Computed values

According to r2SCAN, NaTaO2(TeO3) (space group C2/m) has a ρ$_{calc}$ of 5.50 g/cc, a decomposition energy (negative if stable) of 58 meV atom⁻¹ and an E$_{coh}$ of 5.34 eV/atom.
At the PBE level, tetragonal Ag1 Cl6 Cs2 Mn1 (space group P4$_2$/mnm) shows a ρ$_{calc}$ of 3.61 g/cc, a decomposition energy (negative if stable) of -11 meV atom⁻¹ and an E$_{coh}$ of 3.03 eV/atom.
At the r2SCAN+rVV10 level, orthorhombic Li1 N2 V1 (space group Fdd2) shows a ρ$_{calc}$ of 4.05 g/cc and an E$_{coh}$ of 5.01 eV/atom.
According to PBE, tetragonal Ge1 Li8 Mg1 (space group I4$_1$/a) (nonmagnetic calculation) has a ρ$_{calc}$ of 1.43 g/cc, an E$_{coh}$ of 1.96 eV/atom and a total DOS at the Fermi energy of 0.30 per eV per atom.